First-principles data

formula, space group, case, theory, remark, result
C5H4F2OS2, C2/c, +0.5% biaxial strain in the (100) plane, r²SCAN+D3(BJ), doubtful, mh* (harmonic average over directions) 3.716 mₑ
Ta₆AgAu, "Pm-3, No. 200", -, PET-MAD-S 1.6 (machine-learned potential), -, mean atomic volume 17.8 Å³/atom